Simulation summary

HfCdGa2 (P4/mmm, No. 123) by DFT-r2SCAN (remark: without LO-TO splitting) → highest Γ-point phonon frequency 194 cm⁻¹
BaCdSn2O6 (R32, No. 155) by SevenNet-l3i5 (machine-learned potential) → average volume per atom 13.8 Å^3/atom
VSi (P213, No. 198) by OFR2 → mean density of states in a window of roughly ±0.2 eV centred on EF 0.475 states/eV per atom
Sr2Cu2Al (R-3m, No. 166), (0001) biaxial strain, ε = -2.4% by DFT-PBEsol (remark: doubtful) → E_strain 13.14 meV/atom
PbHg2S3 (Cc) by DFT-r2SCAN → mean distance between the lead site and the 4 closest atoms 2.833 Å
ZnY2Pd3 (P4/mmm, No. 123), same cell size and shape as MgY2Pd3 by DFT-r2SCAN (remark: doubtful: the k-mesh, or the interpolation on it, may be too coarse) → mean density of states in a window of roughly ±0.2 eV centred on EF 0.508 states/eV per atom
Co3CuAl2 (Cm, No. 8) by DFT-r2SCAN (remark: doubtful: it relaxed to a cell whose proportions differ from the given one's by over 8%) → net magnetic moment μ 0.73 μB per atom
HgTl2PbBr4 (C2/m, No. 12), (100) biaxial strain, ε = -1% by DFT-r2SCAN → distance from mercury to the furthest atom in its first coordination sphere 3.833 Å, lattice strain Δd/d0 of the (100) planes 1.613 %
CaNiO3 (Pm-3m) by MN15-L (remark: doubtful) → mean density of states in a window of roughly ±0.2 eV centred on EF 0.900 states/eV per atom, maximum site-projected spin moment 0.515 Bohr magnetons
AmO2 (Fm-3m), +2.25% biaxial strain in the (001) plane, other dimensions held by DFT-HSE06 → net magnetic moment μ 1.67 μB per atom
Si5Ge6C (Pm, No. 6), pressure: 1.5 GPa by DFT (LDA) → mean density of states in a window of roughly ±0.4 eV centred on EF 0.070 states/eV per atom
Al2SSe2 (I41md, No. 109), pressure: 1 GPa by DFT-r2SCAN → electron effective mass m* 0.40 m_0
NiN4H6O4 (C2/m, No. 12) by vdW-DF-cx → electron effective mass m* 3.03 m_0
Ti3Pt2NiSi3 (P3m1, No. 156) by AK13 → calculated bandgap energy 0.99 eV
YSb2 (P4/nmm, No. 129) by MACE-MPA-0 (machine-learned potential) → elastic stiffness c11 90.72 GPa, elastic stiffness c12 60.39 GPa, elastic stiffness c13 29.27 GPa, elastic stiffness c33 67.30 GPa, elastic stiffness c44 -48.52 GPa
Y2Ga4ScAlN8 (Amm2, No. 38) by r²SCAN50 → calculated bandgap energy 5.44 eV